Calculated properties

1. Fe4Co3Ni intermetallic [Pmmm, orthorhombic], neutral Fe vacancy (V_Fe) (next to 6 Co and 2 Ni), supercell of 32 atoms: r2SCAN mean density of states in a window of roughly ±0.4 eV centred on E_F 0.573 states/eV per atom, spin polarisation in the vicinity of the Fermi level -51.79 %, total magnetic moment per cell 70.19 μB, maximum site-projected spin moment 3.152 μB
2. TiZnGa intermetallic [P-6m2, hexagonal], (11-20) facet, 16.7 Å thick: HSE06 E_vac − E_F 4.68 eV